{"compound": "La5Si2Sb2", "space_group": "Cmce", "method": "r2SCAN+rVV10", "La 5d PDOS at EF (states/eV/La atom)": 0.96, "La 4f PDOS at EF (states/eV/La atom)": 0.072, "Si 3p PDOS at EF (states/eV/Si atom)": 0.15, "Sb 5s PDOS at EF (states/eV/Sb atom)": 0.010, "Sb 5p PDOS at EF (states/eV/Sb atom)": 0.097}